First-principles data

## (100)-oriented Ir<sub>5</sub>Rh<sub>4</sub> surface (I4/mmm), 4.0 Å thick
r²SCAN results
work function Φ: 4.45 eV

## Sc3GeS2, (001) film, about 11 Å thick ({110} on the underlying cubic axes), with Y for the outermost Sc
LDA results
work function Φ: 2.72 eV